Task: estimate the r2SCAN result for Sb substituting for Cd in CdZn4SeTe4 (Cm) (1 in 5).
Answer: substitution energy 2.75 eV

Task: estimate the LDA result for a Bi_Sc center (site 2 of 2) in Sc3S4 (No. 65) (1 in 12).
Answer: average DOS within approximately ±0.4 eV of the Fermi level 0.329 states/eV per atom

Q: What does HSE06 give for an Ag_Cu center (4-fold site) in Y2Cu2O5 (No. 62) (1 in 8)?
A: The calculated max. energy gap near EF is 2.498 eV and the calculated energy gap between occupied and unoccupied states is 0.000 eV.

Task: estimate the PBEsol result for a neutral Cd-on-Te antisite (site 1 of 3) in CdHg6SeTe6 (Imm2) (28-atom cell, from the pure elements) (remark: doubtful).
Answer: defect formation energy 1.65 eV

Task: estimate the HSE06 result for Sr2IrZn (No. 160).
Answer: average DOS within approximately ±0.2 eV of the Fermi level 0.611 states/eV per atom and average band velocity magnitude at EF 5.053 10⁵ m/s

Task: estimate the HSE06 result for Pd6Ge2Sb (P-62m).
Answer: average DOS within approximately ±0.2 eV of the Fermi level 0.121 states/eV per atom

Task: estimate the r2SCAN result for Ir5Rh4(100) surface (No. 139) (16.1 Å film).
Answer: work function φ 4.68 eV

Q: What does r²SCAN+SOC give for a S_Te center (site 3 of 3) in Pb5CdSe3Te3 (No. 156) (1 in 12) (remark: doubtful: it includes the strain energy of another functional's geometry)?
A: The substitution energy is -0.18 eV.

Task: estimate the HISS result for the (100) surface of RhNiP (P4/nmm) (6.9 Å film).
Answer: work function φ 4.94 eV

Q: What does LDA give for BaCaZn (No. 12) (remark: doubtful: it includes the strain energy of another functional's geometry)?
A: The E_f is 0.02 eV per atom.

Task: estimate the r2SCAN result for a S_Ge center (site 1 of 3) in ordered Si0.5Ge0.5 (No. 156) (1 in 12).
Answer: a 3.923 Å, cell length c 9.619 Å, avg. dopant–NN distance (4 neighbors) 2.519 Å and volumetric strain based on volume per atom 0.166 %

Task: estimate the MS2 result for a neutral Vac_Se center in scheelite-type calcium selenate (24-atom cell).
Answer: total spin magnetic moment of the cell 2 Bohr magnetons and max. atomic spin moment ms 0.495 Bohr magnetons

Q: What does SOGGA give for a neutral Vac_O center (site 4 of 4) in Mg2CuAs2O8 (No. 2) (26-atom cell, from the pure elements) (remark: doubtful: it includes the strain energy of another functional's geometry)?
A: The defect formation energy is 2.80 eV.

Task: estimate the PBEsol result for URh2B2C (No. 69).
Answer: calculated bandgap energy 0.00 eV

Q: What does r2SCAN give for Nb4AlGeC2 (No. 187)?
A: The E_f is -0.61 eV per atom.

Task: estimate the r2SCAN result for an Ag_Au center (next to 2 In, 2 Sb and 2 Sn) in Au4InSnSb2 (No. 139) (1 in 16).
Answer: a 5.680 Å, cell length c 11.47 Å, avg. dopant–NN distance (6 neighbors) 2.894 Å and volumetric strain based on volume per atom 0.159 %

Task: estimate the optB88-vdW result for Rb2WClI3Br2 (No. 8) (remark: doubtful: it includes the strain energy of another functional's geometry).
Answer: ΔE_mix vs. I4mm Rb2WClBr5 and I4mm Rb2WClI5 2.719 meV/atom

Q: What does r2SCAN give for a neutral Zr_i center in Zr2Mo2C3 (No. 160) (28-atom cell)?
A: The largest displacement magnitude among host-lattice atoms is 2.123 Å.

Task: estimate the LDA result for a Te_Bi center (site 1 of 2) in SiBi4Se7 (No. 164) (1 in 12) (remark: doubtful: it includes the strain energy of another functional's geometry).
Answer: substitution energy 1.66 eV

Q: What does PET-OMat-S (machine-learned potential) give for CaRuIrSi2 (No. 119)?
A: The E_f is -0.84 eV per atom.

Task: estimate the LDA result for a Pb_Bi center in rhombohedral elemental bismuth (1 in 32) (remark: doubtful).
Answer: substitution energy 0.25 eV

Q: What does r2SCAN give for La2HfO5 (No. 15)?
A: The calculated max. energy gap near EF is 3.802 eV and the calculated energy gap between occupied and unoccupied states is 3.802 eV.

Q: What does r2SCAN give for Mg2BiN(11-20) surface (No. 166) (8.2 Å film)?
A: The work function φ is 4.35 eV.

Q: What does HSE06 give for a neutral Vac_Ba center in Ba2Ag4Bi3Sb (No. 115) (30-atom cell, from the pure elements) (remark: doubtful: it includes the strain energy of another functional's geometry)?
A: The defect formation energy is 4.02 eV.